Computed values

Mo3Si (space group Pm-3n), H interstitial (H_i) by LAK + defect scattering theory (remark: not checked against measurements) => residual resistivity per atomic percent in the dilute limit 1.15 μΩ cm per at.%